Computed values

r2SCAN (VASP, unrelaxed) gives P for Ge in plane 2 (site 3, with 1 Ge and 3 Si as neighbours) at a contact of amorphous Ti0.33(Si,Ge)0.67 on Si0.5Ge0.5, sample 3 a dopant segregation energy referenced to the bulk of -0.63 eV and a ΔΦBn of -0.620 eV.
r2SCAN (VASP, relaxed) predicts that substitutional In on Si site 1 (4 Ti and 3 Si neighbors) in the film of the amorphous Ti0.50Si0.50/Si contact (sample 3) has a dopant segregation energy referenced to the bulk of -0.72 eV, a ΔΦBn of 0.066 eV and a V_doped − V_undoped of 7.24 Å³.
r2SCAN (our DFT code, unrelaxed) predicts that B for Si in plane 3 (site 4, with 4 Si as neighbours) at a contact of amorphous Ti0.33Si0.67 on Si, sample 4 has a dopant segregation energy referenced to the bulk of -0.09 eV and a ΔΦBn of 0.740 eV.
HSE06 + spin-orbit coupling gives the antimony dopant replacing silicon at site 4 of atomic plane 2 (coordinated by 4 Si) at the interface between silicon and amorphous Pt0.50Si0.50, sample 2 a dopant segregation energy referenced to the bulk of -1.06 eV and a ΔΦBn of -0.376 eV.
HSE06 (VASP, unrelaxed, k points: 2, spin orbit: False) predicts that the Sb dopant occupying Si site 4 in the film of an a-Ti0.50(Si,Ge)0.50-on-Si0.5Ge0.5 contact (coordination 5 Ti + 1 Ge + 1 Si, sample 3) has a dopant segregation energy referenced to the bulk of -1.30 eV and a ΔΦBn of -0.059 eV.
HSE06 + spin-orbit coupling gives the aluminum dopant replacing silicon at site 3 of atomic plane 2 (coordinated by 4 Si) at the interface between silicon and amorphous Ni0.50Si0.50, sample 4 a dopant segregation energy referenced to the bulk of -0.37 eV and a ΔΦBn of 0.269 eV.
r2SCAN (our DFT code, on VASP's structure, k points: 4) predicts that the arsenic dopant replacing silicon at site 4 of atomic plane 3 (coordinated by 4 Si) at the interface between silicon and amorphous Ti0.50Si0.50, sample 14 has a dopant segregation energy referenced to the bulk of -0.84 eV and a ΔΦBn of -0.140 eV.
HSE06 + spin-orbit coupling gives sample 17 of the junction between amorphous Ti0.50Si0.50 and the underlying Si with one P atom in an interstice of the film (site 3, coordination shell of 4 Ti and 4 Si) a dopant segregation energy referenced to the bulk of -0.84 eV and a ΔΦBn of 0.023 eV.
HSE06 + spin-orbit coupling gives Sb for Si in the film (site 22, with 8 Ti and 2 Si as neighbours) at a contact of amorphous Ti0.50Si0.50 on Si, wide sample 4 a dopant segregation energy referenced to the bulk of -0.18 eV and a ΔΦBn of 0.002 eV.
HSE06 (VASP, unrelaxed, k points: 2) predicts that substitutional P on Si site 1 (4 Si neighbors) in layer 4 of the a-Ni0.50(Si,Ge)0.50/Si0.5Ge0.5 contact (sample 3) has a dopant segregation energy referenced to the bulk of -0.62 eV and a ΔΦBn of -0.653 eV.
r2SCAN (VASP, unrelaxed, cutoff ev: 450, datasets: semicore, k points: 2) gives Se for Si in the film (site 13, with 6 Ti and 1 Si as neighbours) at a contact of amorphous Ti0.50Si0.50 on Si, sample 8 a dopant segregation energy referenced to the bulk of -2.44 eV and a ΔΦBn of -0.027 eV.
HSE06 + spin-orbit coupling gives C-doped a-Ti0.50Si0.50/Si contact sample 13 (dopant on Si site 4, layer 1, coordination: 3 Ti + 3 Si) a dopant segregation energy referenced to the bulk of -0.75 eV and a ΔΦBn of 0.061 eV.
HSE06 + spin-orbit coupling gives C for Ge in plane 2 (site 3, with 2 Ge and 2 Si as neighbours) at a contact of amorphous Ti0.62(Si,Ge)0.38 on Si0.5Ge0.5, sample 1 a dopant segregation energy referenced to the bulk of -0.08 eV and a ΔΦBn of -0.07 eV.
r2SCAN (VASP, unrelaxed, k points: 2) predicts that As-doped a-Mo0.33Si0.67/Si contact sample 1 (dopant on Si site 2, layer 1, coordination: 2 Mo + 3 Si) has a dopant segregation energy referenced to the bulk of -0.31 eV and a ΔΦBn of -0.102 eV.
HSE06 + spin-orbit coupling predicts that the Al impurity with 2 titanium and 6 silicon neighbours in a cavity of the amorphous Ti0.50Si0.50 overlayer contacting the Si substrate (site 1 of wide sample 3) has a dopant segregation energy referenced to the bulk of -0.67 eV and a ΔΦBn of 0.002 eV.
HSE06 + spin-orbit coupling predicts that Se for Si in plane 5 (site 3, with 1 Ge and 3 Si as neighbours) at a contact of amorphous Ti0.50(Si,Ge)0.50 on Si0.5Ge0.5, wide sample 3 has a dopant segregation energy referenced to the bulk of -0.82 eV and a ΔΦBn of -0.716 eV.
HSE06 + spin-orbit coupling gives substitutional S on Ge site 7 (4 Ti and 1 Ge neighbors) in the film of the amorphous Ti0.50Ge0.50/Ge contact (sample 2) a dopant segregation energy referenced to the bulk of -3.32 eV and a ΔΦBn of -0.023 eV.
HSE06 + spin-orbit coupling gives B-doped a-Co0.50Si0.50/Si contact sample 4 (dopant on Si site 3, layer 1, coordination: 3 Co + 2 Si) a dopant segregation energy referenced to the bulk of -0.04 eV and a ΔΦBn of 0.290 eV.
HSE06 + spin-orbit coupling predicts that substitutional S on Ge site 2 (2 Ni and 3 Ge neighbors) in the film of the amorphous Ni0.50Ge0.50/Ge contact (sample 3) has a dopant segregation energy referenced to the bulk of -2.16 eV and a ΔΦBn of -0.154 eV.
HSE06 + spin-orbit coupling gives Sb for Ge in plane 3 (site 4, with 4 Si as neighbours) at a contact of amorphous Ni0.50(Si,Ge)0.50 on Si0.5Ge0.5, sample 2 a dopant segregation energy referenced to the bulk of -0.83 eV and a ΔΦBn of -0.609 eV.
HSE06 + spin-orbit coupling predicts that the antimony dopant replacing silicon at site 1 of atomic plane 3 (coordinated by 4 Si) at the interface between silicon and amorphous Mo0.33Si0.67, sample 2 has a dopant segregation energy referenced to the bulk of -0.74 eV and a ΔΦBn of -0.470 eV.
r2SCAN (VASP, unrelaxed, k points: 4, spin orbit: False) predicts that Sn-doped a-Ti0.62Si0.38/Si contact sample 2 (dopant on Si site 1, layer 1, coordination: 2 Ti + 5 Si) has a dopant segregation energy referenced to the bulk of 0.36 eV and a ΔΦBn of -0.025 eV.
HSE06 (our DFT code, unrelaxed, k points: 2) predicts that substitutional Ga on Si site 1 (2 Ti and 4 Si neighbors) in the film of the amorphous Ti0.50Si0.50/Si contact (sample 6) has a dopant segregation energy referenced to the bulk of -0.98 eV and a ΔΦBn of 0.156 eV.
r2SCAN (VASP, relaxed, k points: 4, spin orbit: False) predicts that the As-on-Ge defect in atomic layer 5 (site 3, next to 2 Ge and 2 Si atoms) of the Si0.5Ge0.5/amorphous Ti0.50(Si,Ge)0.50 junction, sample 22 has a dopant segregation energy referenced to the bulk of -0.34 eV, a ΔΦBn of -0.733 eV and a V_doped − V_undoped of 0.694 Å³.